Simulation summary

Compound, Method, Ta-S distance to the leaving ligand in the reactant [Å], Total Wiberg-Mayer bond order to the leaving ligand, Relaxed force constant of the bond that breaks [N/m], Bader charge on the leaving ligand in the reactant [e], Electronic dissociation energy to unrelaxed fragments [kJ/mol]
gas-phase reaction TaCl4(SH) → TaCl4 + SH, PBE0-D3(BJ), 2.363, 1.12, 223, -0.39, 350
gas-phase reaction TaCl5(SMe2) → TaCl5 + Me2S, PBE0-D3(BJ), 2.734, 0.39, 69, 0.15, 136
the gas-phase reaction TaCl4(StBu) → TaCl4 + StBu, PBE0-D3(BJ), 2.314, 1.24, 217, -0.31, 359